Simulation summary

We ran HSE06 hybrid DFT on a vanadium-for-W substitution in WAl<sub>12</sub> intermetallic in Im-3 (1 of 4 replaced) (remark: doubtful) and found that its density of states within about 0.4 eV of the Fermi level is 0.297 states/eV per atom. We ran HSE06 hybrid DFT on a Sn-for-Sb substitution (SnSb) (next to 3 Pt) in barium platinum copper antimonide (Ba<sub>2</sub>PtCuSb<sub>2</sub>) in P-6m2 (1 of 8 replaced) and found that its density of states within about 0.4 eV of the Fermi level is 0.304 states/eV per atom. We ran DFT (PBEsol) on a Sb-for-Fe substitution (SbFe) in cubic perovskite SrFeO<sub>3</sub> (1 of 7 replaced) and found that its density of states within about 0.4 eV of the Fermi level is 0.256 states/eV per atom, its spin polarisation near the Fermi level is -34.73 %, its net spin moment of the cell is 20.36 μB and its largest spin moment on one atom is 2.687 μB. When Zr<sub>7</sub>TaC<sub>4</sub>N<sub>4</sub> in Pm is calculated with r2SCAN+SOC, the density of states within about 0.4 eV of the Fermi level is 0.293 states/eV per atom. We ran revTPSS on As substituting for Ge (site 2 of 2) in IrPd3Ge2Si2 in Pm (25% As) and found that its density of states within about 0.4 eV of the Fermi level is 0.286 states/eV per atom. We ran MS2 on FeSi-type PdAl and found that its density of states within about 0.4 eV of the Fermi level is 0.272 states/eV per atom. We ran vdW-DF on a Hf-for-Zr substitution (HfZr) (7-fold site) in zirconium antimonide (Zr<sub>5</sub>Sb<sub>4</sub>) in P6<sub>3</sub>/mcm (doped with 5% hafnium) and found that its density of states within about 0.4 eV of the Fermi level is 0.600 states/eV per atom. When a neutral Mo vacancy defect (VMo) (next to 3 S and 3 Se) in ordered TiMoS<sub>2.5</sub>Se<sub>1.5</sub> in P3m1 (36-atom supercell) is calculated with rev-vdW-DF2, the density of states within about 0.4 eV of the Fermi level is 0.468 states/eV per atom.